According to BLYP, a (100)-oriented surface of TiRh5 (Cmmm) (t_film = 3.8 Å) (remark: doubtful: it includes the strain energy of another functional's geometry) has a surface energy of 1.80 J/m2.